[DFT-PBEsol] orthorhombic MnNi5Zn6 (space group No. 71), (001) surface plane, 11.3 Å film: density of electronic states g(E) within roughly 0.2 eV on either side of the Fermi level = 0.520 states/eV per atom, spin polarisation near the Fermi level = -20.36 %, largest single-site spin moment (m_max) = 3.183 Bohr magnetons